Simulation summary

At the r2SCAN meta-GGA level, cubic Ru (Fm-3m, #225) (under uniaxial tension along [110], all other stress components relaxed) shows a length of the most stretched Ru–Ru bond at 0% tensile strain of 2.676 angstrom, a length of the most stretched Ru–Ru bond at 1% tensile strain of 2.703 angstrom and a length of the most stretched Ru–Ru bond at 2.5% tensile strain of 2.743 angstrom.